First-principles data

We ran HISS on an O vacancy near the GeO2/Ge(001) interface (model 2) (1.5 Å into the Ge from interface 1, total charge 0, reaction: Ge-Ge + H2 → Ge-H + H-Ge) (remark: one path at one site in one model; the products have a lower arrangement; not checked against measurements) and found that its energy change from the isolated neutral site and gaseous H2 to the final state is 1.29 eV.

We ran r2SCAN+rVV10 on oxygen vacancy (V_O) close to the interface between amorphous ZrO2 and amorphous Al2O3 (1.8 Å into the amorphous ZrO2 from interface 1, total charge 0, reaction: the O vacancy + H2 → 2 H on its cations) (remark: one path at one site in one model; not checked against measurements) and found that its energy change from the isolated neutral site and gaseous H2 to the final state is -0.99 eV.